First-principles data

crystal; symmetry; functional; result
CuGaW2O8; C2/c; r2SCAN shifted to the HSE06 gap; "long-wavelength refractive index 2.68; optical dielectric constant 7.16; index of refraction at 589 nm 3.31; Δn(λ → ∞) 0.270; birefringence (λ = 589 nm) 0.363; direct absorption onset at α = 1 μm⁻¹ 1.91 eV"
TiMn2Pd8; C2/m; DFT (r2SCAN); "absolute value of eQV_zz/h at the manganese nucleus 10.2 MHz; Mn NQR frequency ν_NQR (highest line) 2.72 MHz"
RbPdHCl6; P-1; r2SCAN+rVV10 shifted to the HSE06 gap; "long-wavelength refractive index 2.15; optical dielectric constant 4.63; index of refraction at 589 nm 2.51; Δn(λ → ∞) 0.197; birefringence (λ = 589 nm) 0.371; direct absorption onset at α = 1 μm⁻¹ 2.36 eV"
Na2Au; I4/mcm; DFT (r2SCAN); ρλ product along the least favorable axis 24.7 ×10⁻¹⁶ Ω m²
C8H4Cu3N7; C2/c; r2SCAN+rVV10 shifted to the HSE06 gap; "index of refraction along a at a wavelength of 589 nm 1.84; refractive index along c* at a wavelength of 589 nm 2.20; index of refraction for b-polarized light (589 nm) 2.23"
Ce2SiO4Se; Pbcm; r2SCAN+U; "volume scaling exponent of the magnetic moment 0.06; bulk modulus under hydrostatic loading 105 GPa"
NiPS4; P-1; r2SCAN+rVV10; heat of formation -0.24 eV/atom
Cs3Ga3V4O16; P-1; hybrid DFT (HSE06); calculated bandgap 4.40 eV